First-principles data

rev-vdW-DF2 run on Mo(CH2CHCHCH2)(CH2CHCCH2) adsorbed on the Mo(110) surface precovered with 8.0 × 10^14 O atoms/cm², 1.12 nm² cell (remark: the layer rearranges into a higher form than its reference, and a lower one may exist) finished: nearest-neighbor distance from adsorbate Mo to surface Mo = 2.57 Å, minimum bond length from adsorbed-species carbon to surface molybdenum = 2.27 Å, minimum bond length from adsorbed-species hydrogen to surface molybdenum = 1.94 Å, longest Mo-C bond length in the adsorbate = 2.35 Å, length of the longest C-C bond within the adsorbed species = 1.50 Å, carbon–hydrogen bond length in the adsorbate = 1.19 Å